With PBEsol, we obtain for InAlN2 (P3m1) (+1.6% biaxial strain in the (0001) plane) a calculated smallest direct gap of 0.993 eV. Experimentally, Al0.5In0.5N (alloy, wurtzite, P63mc) has an optical gap of 2.56 eV (film, sputtered on sapphire, degenerate n-type 10^20-10^21 cm-3, Burstein-Moss shifted). Calculations on SnGe (F-43m) (+1.6% biaxial strain in the (001) plane) with MACE-MPA-0 (machine-learned potential) yield an energy relative to the unstrained cell of 2.527 meV/atom and a mean in-plane stress, positive in tension of 0.867 GPa.